r2SCAN gives a sheet of thallium fluoride an average in-plane Young's modulus of the sheet of 20.69 N/m.

r2SCAN predicts that a sheet of ZrSnTeS₃ (remark: doubtful: differences from other cells or methods may come from unequal k-meshes, smearings or other settings) has an average in-plane Young's modulus of the sheet of 55.62 N/m.

r2SCAN predicts that a sheet of CeNI has an average in-plane Young's modulus of the sheet of 116.2 N/m.

PBEsol predicts that a sheet of zirconia has an average in-plane Young's modulus of the sheet of 157.7 N/m.

PBEsol gives a sheet of AlB3N2P2 an average in-plane Young's modulus of the sheet of 178.6 N/m.

PET-OMat-S (machine-learned potential) predicts that a sheet of MoSeTe has an average in-plane Young's modulus of the sheet of 81.66 N/m.

SevenNet-0 (machine-learned potential) gives a sheet of bismuth oxyiodide an average in-plane Young's modulus of the sheet of 65.54 N/m.

LDA gives a sheet of SbTeCl an average in-plane Young's modulus of the sheet of 32.44 N/m.

PET-OMAD-S (machine-learned potential) predicts that a sheet of SnO2 has an average in-plane Young's modulus of the sheet of 119.9 N/m.

PBEsol predicts that a sheet of zinc chloride has an average in-plane Young's modulus of the sheet of 38.07 N/m.

SevenNet-0 (machine-learned potential) predicts that a sheet of Ga2TeSe has an average in-plane Young's modulus of the sheet of 34.89 N/m.

r2SCAN gives a sheet of indium monoselenide an average in-plane Young's modulus of the sheet of 53.43 N/m.